DFT results

Formula  Case  Theory  Remark  Result
gaseous SnF2⁻  doublet, anion of: tin difluoride  ωB97X-D3(BJ)  -  harmonic frequency 1 of 3 (lowest to highest) 172 cm^-1; harmonic frequency 2 of 3 (lowest to highest) 467 cm^-1; harmonic frequency 3 of 3 (lowest to highest) 486 cm^-1
SiO₂(101) surface (α-cristobalite) bearing 4.9 OH/nm² as single silanols  reaction O-Hf(MeCp)2(OMe)* → O-HfH(MeCp)2* + H2C=O (β-hydride elimination; following O-H* + Hf(MeCp)2Me(OMe) → O-Hf(MeCp)2(OMe)* + CH4; the grafted Hf is bonded to one O of the surface), lateral cell area of 1.63 nm²  RPBE//r²SCAN+rVV10  not checked against measurements; a lower path may exist  barrier height 2.44 eV; reverse barrier height with respect to the products in their adsorbed state 0.69 eV